{"formula": "gallium nitride", "case": "Mn–Sc complex (Mn_Ga–Sc_Ga), charge 0, spin 2, about Cs symmetry, nucleus: Ga with 4 N at 1.94 to 1.96 Å, 3.12 Å from the atom with the most spin, mean of 2 alike", "xc": "hybrid DFT (HSE06)", "quadrupole coupling eQVzz/h of ⁶⁹Ga [MHz]": 5.56, "field-gradient asymmetry η": 0.44, "net spin on the atom (in its Voronoi cell) [electrons]": 0.003, "net s spin on the atom (in its PAW sphere) [electrons]": 0.002, "net p spin on the atom (in its PAW sphere) [electrons]": 0.002}